DFT results

Q: What does r²SCAN give for the (20-1) surface of Cs2Gd4Cu4S9 (space group C2/m)?
A: The surface energy is 0.56 J/m².

Q: What does HSE06 give for monoclinic CaLaFeTaO6 (space group Pc, No. 7)?
A: The theoretical least direct gap is 3.06 eV and the theoretical band gap with spin-orbit coupling is 2.89 eV.

Q: What does r²SCAN give for TaMo2 (space group I4/mmm)?
A: The volume is 16.3 Å³ per atom.

Task: estimate the r²SCAN result for the (001) orthorhombic La3As2Cl surface (space group Immm, No. 71).
Answer: surface energy 0.80 J/m²

Q: What does Meep, on r2SCAN give for rhombohedral VFe6Ge (space group R-3m, No. 166)?
A: The wire-grid extinction ratio at 248 nm is 24.0 dB and the wire-grid transmittance at 248 nm is 48 %.

Task: estimate the r2SCAN+rVV10 result for monoclinic Ba2GeP2 (space group P2_1/c, No. 14).
Answer: lattice thermal conductivity in its best direction at 300 K by the Boltzmann equation in r2SCAN 2.41 W/(m K)

Q: What does Boltzmann equation in r2SCAN+U give for Ca2TaMoO6 (space group P21/c) (temperature: 300, grain: 20) (remark: without scattering by spins)?
A: The mean lattice thermal conductivity at 300 K by the Boltzmann equation in r2SCAN+U is 6.22 W/(m K), the lattice thermal conductivity in its worst direction at 300 K by the Boltzmann equation in r2SCAN+U is 5.93 W/(m K), the ratio of the best direction's lattice thermal conductivity to the worst's at 300 K by the Boltzmann equation in r2SCAN+U is 1.11 and the mean lattice thermal conductivity in r2SCAN+U at 300 K in grains of 20 nm is 2.85 W/(m K).

Task: estimate the r²SCAN result for hexagonal GdTaB4 (space group P6/mmm, No. 191).
Answer: density 10.09 g/cm³, energy above competing phases -29 meV/atom, cohesive energy 6.84 eV/atom and states at Fermi level 0.13 per eV per atom